Simulation summary

At the BEEF-vdW on rev-vdW-DF2 geometries level, an ordered monolayer of the alcohol C18H38O (R-OH → RO* + H*, R = octadecyl, H* on a surface anion) on clean wurtzite ZnO(10-10) slab (4.47 molecules/nm², 3 per cell) (remark: not checked against measurements; protons moved, so the layer isn't quite the equation's product) shows a reaction energy per molecule relative to the uncoated surface and gas-phase molecules (negative = favorable) of -2.20 eV.